When ordered Mg<sub>0.75</sub>Zn<sub>0.25</sub>S (space group C2/m) is calculated with LAK (remark: doubtful), the directional harmonic mean hole mass ⟨1/m<sub>h</sub>*⟩⁻¹ is 0.771 mₑ.
When ordered Sn<sub>0.5</sub>Si<sub>0.5</sub>O<sub>2</sub> (space group Cmmm) is calculated with DFT-r2SCAN, the directional harmonic mean hole mass ⟨1/m<sub>h</sub>*⟩⁻¹ is 1.370 mₑ.
When Ba<sub>2</sub>ZrPbO<sub>6</sub> (space group P4/mmm) is calculated with GLLB-SC, the directional harmonic mean hole mass ⟨1/m<sub>h</sub>*⟩⁻¹ is 0.618 mₑ.
We ran DFT-PBE on KBiZr<sub>2</sub>O<sub>6</sub> (space group Fm-3m) (remark: doubtful) and found that its directional harmonic mean hole mass ⟨1/m<sub>h</sub>*⟩⁻¹ is 1.591 mₑ.
We ran PBE+D3(BJ) on MoSSe (space group P3m1) (+1.5% biaxial strain parallel to (0001), zero out-of-plane strain) and found that its directional harmonic mean hole mass ⟨1/m<sub>h</sub>*⟩⁻¹ is 0.798 mₑ, its strain energy E<sub>s</sub> is 6.016 meV atom⁻¹ and its ⟨σ<sub>∥</sub>⟩ (tension positive) is 3.600 GPa.
When SrSc<sub>2</sub>TiO<sub>6</sub> (space group R32) is calculated with rSCAN (remark: doubtful), the directional harmonic mean hole mass ⟨1/m<sub>h</sub>*⟩⁻¹ is 1.664 mₑ.
When ordered AlAs<sub>0.75</sub>Sb<sub>0.25</sub> (space group Cm) ((010)-plane biaxial strain: +3%) is calculated with DFT-PBEsol, the directional harmonic mean hole mass ⟨1/m<sub>h</sub>*⟩⁻¹ is 0.190 mₑ, the strain energy E<sub>s</sub> is 17.98 meV atom⁻¹ and the ⟨σ<sub>∥</sub>⟩ (tension positive) is 3.859 GPa.
When cadmium metastannate (CdSnO<sub>3</sub>) (space group R32) (uniaxial [1-100] strain of +0.75%) is calculated with DFT-PBEsol (remark: doubtful), the directional harmonic mean hole mass ⟨1/m<sub>h</sub>*⟩⁻¹ is 1.637 mₑ.